AgPt2Ta [P4/mmm] by PBEsol => enthalpy of formation -0.37 eV per atom
NPdTi2 [R3m] by OFR2 => enthalpy of formation -1.25 eV per atom
Gd3AlO [P-4m2] by PBEsol => enthalpy of formation -1.43 eV per atom
KLiSe [Pnma] by WC (remark: doubtful: it includes the strain energy of another functional's geometry) => enthalpy of formation -1.18 eV per atom
CuIn6Ni2Pd3 [R-3] by SevenNet-l3i5 (machine-learned potential) => enthalpy of formation -0.23 eV per atom
CsLi2Bi [Pmmn] by LDA => enthalpy of formation -0.60 eV per atom
lithium nitride (Li3N) [Pm-3m] by LDA => enthalpy of formation -0.50 eV per atom; vs lab value: Li3N (P6/mmm): formation enthalpy = -164 kJ/mol
O3PbW [Pm-3m] by PBEsol => enthalpy of formation -1.59 eV per atom
GeSi3W2 [Amm2] by MS-PBEl => enthalpy of formation -0.19 eV per atom
SnZnS2 [C2] by PBEsol+SOC (remark: doubtful: it includes the strain energy of another functional's geometry) => enthalpy of formation -0.53 eV per atom
Au2CdS4Si [Pmn2_1] by PBEsol => enthalpy of formation -0.35 eV per atom
CsTe [Pbam] by PET-OMAD-S (machine-learned potential) => enthalpy of formation -0.87 eV per atom
Mg4SiSn [P4/mmm] by r²SCAN => enthalpy of formation -0.21 eV per atom
RaSeSrTe [R3m] by PET-MAD-S 1.6 (machine-learned potential) => enthalpy of formation -2.11 eV per atom
As2BeCdRb2 [P-4m2] by PET-MAD-S 1.6 (machine-learned potential) => enthalpy of formation -0.38 eV per atom
Li2MgN2Zn [R3m] by LDA => enthalpy of formation -0.85 eV per atom